DFT results

NbW (Amm2), (010) surface, 9.6 Å film; HSE; mean density of states in a window of roughly ±0.2 eV centred on E_F: 0.753 states/eV per atom
PdNi5 (P-3m1), (10-10) surface, 4.4 Å film; r²SCAN; mean density of states in a window of roughly ±0.2 eV centred on E_F: 1.070 states/eV per atom; spin polarization near E_F: -73.16 %; highest spin magnetic moment among all atomic sites: 1.040 μ_B
PuIn (P4/mmm); GGA-PBEsol; mean density of states in a window of roughly ±0.2 eV centred on E_F: 2.381 states/eV per atom; mean carrier speed at the Fermi energy: 1.677 10⁵ m/s; spin polarization near E_F: 81.57 %; highest spin magnetic moment among all atomic sites: 5.185 μ_B
AuSr6Ba2 (Fm-3m, cubic); GGA-PBEsol (remark: doubtful); mean density of states in a window of roughly ±0.2 eV centred on E_F: 1.217 states/eV per atom
InAu4Pd(100) slab (C2/m, monoclinic), slab thickness = 8.7 Å; r²SCAN (remark: doubtful); mean density of states in a window of roughly ±0.2 eV centred on E_F: 0.507 states/eV per atom
Sc7Ge2Te2(010) slab (Imm2, orthorhombic), slab thickness = 20.6 Å; r²SCAN+rVV10; mean density of states in a window of roughly ±0.2 eV centred on E_F: 0.919 states/eV per atom
RhV4(001) slab (C2/m, monoclinic), slab thickness = 10.5 Å; rev-vdW-DF2; mean density of states in a window of roughly ±0.2 eV centred on E_F: 1.172 states/eV per atom
Cu2Mg2Ca, (010)-oriented film, around 9 Å in thickness, indices relative to the ordered structure's axes, outermost Mg exchanged for In; r²SCAN (remark: doubtful); mean density of states in a window of roughly ±0.2 eV centred on E_F: 0.668 states/eV per atom
Sc5CN4(001) slab (I4/m, tetragonal), slab thickness = 6.7 Å; rev-vdW-DF2; mean density of states in a window of roughly ±0.2 eV centred on E_F: 0.389 states/eV per atom
Pt2LaSrP2 (P-3m1, trigonal); MS-B86bl; mean density of states in a window of roughly ±0.2 eV centred on E_F: 0.210 states/eV per atom
PtNbGe(11-20) slab (P-6m2, hexagonal), slab thickness = 10.8 Å; MS-PBEl; mean density of states in a window of roughly ±0.2 eV centred on E_F: 0.626 states/eV per atom
Ti5Se4(101) slab (I4/m, tetragonal), slab thickness = 12.9 Å; HSE; mean density of states in a window of roughly ±0.2 eV centred on E_F: 0.527 states/eV per atom
ZrPdSn (P63/mmc), (11-20) surface, 9.3 Å film; BEEF-vdW; mean density of states in a window of roughly ±0.2 eV centred on E_F: 0.774 states/eV per atom
hexagonal iron germanide(10-11) slab, slab thickness = 10.6 Å; HSE; mean density of states in a window of roughly ±0.2 eV centred on E_F: 0.274 states/eV per atom; spin polarization near E_F: -3.50 %; highest spin magnetic moment among all atomic sites: 2.784 μ_B
Zn2Sc(11-20) slab (P6/mmm, hexagonal), slab thickness = 8.6 Å; HSE; mean density of states in a window of roughly ±0.2 eV centred on E_F: 0.756 states/eV per atom
CuAg3La4 (P4/mmm, tetragonal); r²SCAN; mean density of states in a window of roughly ±0.2 eV centred on E_F: 0.917 states/eV per atom